DFT results

Formula	Symmetry	System	Functional	Remark	Result
zirconium orthosilicate (ZrSiO4)	I41/amd, #141	F_{O}-Y_{Zr}	PBE0	the host may rearrange around F_O–Y_Zr(-2)	(0/2-) CTL above the VBM 6.15 eV
ScVTe2O8	P21/c	-	r2SCAN+rVV10 with HSE06 band edges	only lower bounds	depth of the n-type pinning level below E_C 0.63 eV